- Mg3Zr2TaZn3Sn3 [P-1], P-1 ordering, 56% unlike pairs: HSE06 (remark: doubtful: it includes the strain energy of another functional's geometry) energy relative to the P-1 order with 67% unlike pairs -1.887 meV/atom
- TiVMn2S8 [P1]: HSE06 (remark: doubtful: it includes the strain energy of another functional's geometry) energy relative to the P-1 order with 67% unlike pairs -2.883 meV/atom